{"formula": "SrCdHf2O6", "sg": "P42/nmc", "xc": "HSE06 hybrid DFT", "calculated band gap [eV]": 4.8}
{"formula": "cubic perovskite GaBiO3", "xc": "DD-r2SCANH with spin-orbit coupling", "calculated band gap [eV]": 2.2}